First-principles data

La3In2Ga4 [C2/m] by DFT (r2SCAN) → ε2 at 0.5 eV excluding the intraband (Drude) term 23, ε2 at 0.75 eV excluding the intraband (Drude) term 13, ε2 at 1 eV excluding the intraband (Drude) term 16, ε2 at 1.25 eV excluding the intraband (Drude) term 27, ε2 at 1.5 eV excluding the intraband (Drude) term 25, ε2 at 2 eV excluding the intraband (Drude) term 16
AgTi4S8 [C2/m] by DFT (r2SCAN) → ε2 at 0.5 eV excluding the intraband (Drude) term 1.5, ε2 at 0.75 eV excluding the intraband (Drude) term 1.8, ε2 at 1 eV excluding the intraband (Drude) term 7.7, ε2 at 1.25 eV excluding the intraband (Drude) term 9.6, ε2 at 1.5 eV excluding the intraband (Drude) term 11, ε2 at 2 eV excluding the intraband (Drude) term 8.7
NbCuGa [Amm2] by DFT (r2SCAN) → ε2 at 0.5 eV excluding the intraband (Drude) term 55, ε2 at 0.75 eV excluding the intraband (Drude) term 49, ε2 at 1 eV excluding the intraband (Drude) term 48, ε2 at 1.25 eV excluding the intraband (Drude) term 47, ε2 at 1.5 eV excluding the intraband (Drude) term 35, ε2 at 2 eV excluding the intraband (Drude) term 22
Ca2MgAg3Ga4 [P-4m2] by DFT (r2SCAN) → ε2 at 0.5 eV excluding the intraband (Drude) term 86, ε2 at 0.75 eV excluding the intraband (Drude) term 41, ε2 at 1 eV excluding the intraband (Drude) term 25, ε2 at 1.25 eV excluding the intraband (Drude) term 15, ε2 at 1.5 eV excluding the intraband (Drude) term 16, ε2 at 2 eV excluding the intraband (Drude) term 6.3
YNi2Ga3 [P6/mmm] by DFT (r2SCAN) → ε2 at 3 eV excluding the intraband (Drude) term 10, ε2 at 5 eV excluding the intraband (Drude) term 9.6
LaCuON [P4/nmm] by DFT (r2SCAN) → ε2 at 0.5 eV excluding the intraband (Drude) term 6.1, ε2 at 0.75 eV excluding the intraband (Drude) term 3.3, ε2 at 1 eV excluding the intraband (Drude) term 2.4, ε2 at 1.25 eV excluding the intraband (Drude) term 6.2, ε2 at 1.5 eV excluding the intraband (Drude) term 5.5, ε2 at 2 eV excluding the intraband (Drude) term 2.5
Nb3MoMn2 [P4/mmm] by DFT (r2SCAN) → ε2 at 0.5 eV excluding the intraband (Drude) term 113, ε2 at 0.75 eV excluding the intraband (Drude) term 72, ε2 at 1 eV excluding the intraband (Drude) term 57, ε2 at 1.25 eV excluding the intraband (Drude) term 49, ε2 at 1.5 eV excluding the intraband (Drude) term 38, ε2 at 2 eV excluding the intraband (Drude) term 27
SrIrSn [C2/m] by DFT (r2SCAN) → ε2 at 3 eV excluding the intraband (Drude) term 9.0, ε2 at 5 eV excluding the intraband (Drude) term 6.8
B2 ScCu by DFT (r2SCAN) → ε2 at 3 eV excluding the intraband (Drude) term 8.0, ε2 at 5 eV excluding the intraband (Drude) term 7.7
ErNiSn [Pnma] by DFT (r2SCAN) → ε2 at 3 eV excluding the intraband (Drude) term 12, ε2 at 5 eV excluding the intraband (Drude) term 8.9
HfTi4Mn5 [P4/mmm] by DFT (r2SCAN) → ε2 at 0.5 eV excluding the intraband (Drude) term 78, ε2 at 0.75 eV excluding the intraband (Drude) term 59, ε2 at 1 eV excluding the intraband (Drude) term 35, ε2 at 1.25 eV excluding the intraband (Drude) term 21, ε2 at 1.5 eV excluding the intraband (Drude) term 15, ε2 at 2 eV excluding the intraband (Drude) term 12
LaCu4Zn8 [I4/mmm] by DFT (r2SCAN) → ε2 at 3 eV excluding the intraband (Drude) term 9.6, ε2 at 5 eV excluding the intraband (Drude) term 6.3